| formula | space group | theory | result |
|---|---|---|---|
| La1 P1 Rh2 Sn1 | P4/nmm, #129 | r2SCAN meta-GGA | elastic stiffness constant C<sub>11</sub> 215 GPa; elastic stiffness constant C<sub>12</sub> 81.6 GPa; elastic stiffness constant C<sub>13</sub> 93.3 GPa; elastic stiffness constant C<sub>33</sub> 184 GPa; elastic stiffness constant C<sub>44</sub> 52.9 GPa; elastic stiffness constant C<sub>66</sub> 52.9 GPa |
| Ba1 Cu1 La1 S2 Se1 | Cmcm, #63 | r²SCAN+rVV10 | shortest Cu–S distance 2.33 Å; shortest Cu–Se distance 2.55 Å; shortest La–S distance 2.89 Å; shortest Ba–S distance 3.21 Å |